The initial uptake of MoO2Cl2 after the inhibitor (dimethylamino)trimethylsilane (100 Pa; a full layer wherever it stays) on bare C54-TiSi2(001) versus amorphous HfO2 with 6.7 OH per nm² (precursor at 10 Pa) was studied in transition-state theory on optB88-vdW//r2SCAN+rVV10 (no better than guessing on published processes) (remark: r2SCAN+rVV10 missed its lab check on sticking probabilities; first steps on ideal surfaces, not a film's selectivity; one patch of a glass that a learned potential made; the slab has a lower form; this approach missed its lab check on selectivity), where its log10 of the uptake rate on TiSi2(001) over that on HfO2 (250 °C) equals 2.3.